Simulation summary

formula; functional; remark; E_b for penetration through the sheet, from the landing site [eV]
isolated Ca atom on substrate-free 1H-MoS2 single layer with two side-by-side through-thickness S divacancies; rev-vdW-DF2 on r2SCAN+rVV10 geometries; "not checked against measurements; assumes that the spin changes freely"; 3.86